Within PET-OMat-S (machine-learned potential), ordered Mg0.25Cd0.5Zn0.25Te0.5S0.5 (No. 1) is found to have a formation energy of -0.7 eV/atom.
Within DFT (PBE), ordered Hf0.5Zr0.5O2(001) surface (No. 4) (thickness t = 15.8 Å) is found to have a surface energy per unit area of 2.0 J/m2.
Within r2SCAN meta-GGA, Ti3CrN4 (No. 123) is found to have an a-axis length of 2.989 Å and a cell length c of 8.423 Å.
Within DFT (PBEsol), L12 MgAg3 (Pm-3m) is found to have a formation energy of -0.2 eV/atom.